Simulation summary

## C2H14Mn2N2O10P2 [No. 1]
r²SCAN+U+rVV10 and HSE06 results
maximum polar-mode LO frequency ωLO: 3554 1/cm